DFT results

formula, system, theory, remark, theoretical E_gap (at the transition state) [eV]
polar orthorhombic (Pca21) HfO2 with In on 12.5% of the cation sites and Ta on 12.5% of the cation sites, "stress-free, single Hf24In4Ta4O64 special quasirandom structure, lowest-barrier path found without constraints for polarization reversal in 32 formula units", HSE06 on r²SCAN+rVV10 geometries, the saddle is unconfirmed, 5.6